Calculated properties

formula & space group & system & method & result \\
\hline
Co1 Fe1 Ni1 Pt1 & No. 47 & pressurized to 3 GPa & WC & DOS within ~0.2 eV of E$_F$ 0.701 states/eV per atom; spin polarization near the Fermi level -49.04 %; largest atomic spin magnetic moment 2.832 μB \\
Ge2 N4 Pb1 Si1 & No. 82 & - & PBE & DOS within ~0.2 eV of E$_F$ 0.042 states/eV per atom \\